Computed values

Σ9 (221)[1-10] symmetric tilt grain boundary in bcc W / RPBE (remark: not checked against measurements) / W_sep 4.28 J/m2